HSE06 ΔSCF on r2SCAN+rVV10 geometries gives a C atom (in C2H6N; bonded to 3 H and N; C-N 1.46 Å) of reacted SiH(NMe2)3 (split into C4H12N2Si (on Ga and O), H (on Ga) and C2H6N (on Ga)) on bare (010) β-Ga2O3 (coverage 0.73 per nm²) (remark: not checked against measurements; the surface is metastable, as it has a lower form; other products may be lower) a core-level C 1s binding-energy shift (relative to C bonded to 3 H and N in gaseous SiH(NMe2)3) of -0.65 eV.
harmonic transition-state theory on rev-vdW-DF2 predicts that the elementary step *Zn(C2H5)2F + *WOF3 → *WO(C2H5)F3 + *Zn(C2H5)F on the W(110) surface (remark: this method missed its lab check on barriers; an adsorbate has partly split; the path's real top is probably higher; only an estimate, as no saddle converged) has a log10 of the forward rate constant in s⁻¹ (200 °C, per site at unit coverages) of 3.1, a log10 of the forward rate constant in s⁻¹ (300 °C, per site at unit coverages) of 4.7, a log10 of the forward rate constant in s⁻¹ (400 °C, per site at unit coverages) of 5.9 and a log10 of the backward rate constant in s⁻¹ (300 °C, per site at unit coverages) of 6.2.